First-principles data

CoBa₂O₄ (P2₁/c) by r2SCAN+U -> net moment 0.00 μB per atom
NbF (C2/m) by r2SCAN+rVV10 -> volume 13.8 Å³ per atom
Mn3CoSb5 (Cmc21) by PET-OMat, harmonic, on a structure that the potential relaxed and DFT didn't -> lowest optical phonon at Γ (negative if imaginary) by a learned potential 36 cm⁻¹, highest phonon at Γ without the LO shift by a learned potential 240 cm⁻¹, lowest phonon among the waves that double the cell (negative if imaginary) by a learned potential 18 cm⁻¹, most imaginary phonon (negative, or 0 if there is none) by a learned potential 0 cm⁻¹, top of the phonon spectrum by a learned potential 240 cm⁻¹, mean phonon frequency by a learned potential 141 cm⁻¹
TiU₂C₂ (I4/mmm) by r2SCAN -> volume 16.6 Å³ per atom
SrCr3Ga5 (P3m1) by r2SCAN -> density 5.91 g/cm³, energy above competing phases 63 meV/atom, cohesive energy 3.18 eV/atom, states at Fermi level 0.29 per eV per atom
InY₃N₄ (Pmn2₁) by r2SCAN -> energy of formation -1.47 eV per atom
Mn2GeO4 (Pnma) by r2SCAN -> energy of formation -1.90 eV per atom
NiV₂H₆ (C2/m) by r2SCAN -> net moment 0.00 μB per atom
Mo₂Y₅O₁₂ (C2/m) by r2SCAN+rVV10 -> energy of formation -3.40 eV per atom
Mn₄N₃ (P4/mmm) by r2SCAN -> volume 10.2 Å³ per atom
In₂Ni₉Y (P4/mbm) by r2SCAN -> calculated band gap 0.00 eV
VMn₂O₅ (C2/c) by r2SCAN+U -> density 4.06 g/cm³, energy above competing phases 35 meV/atom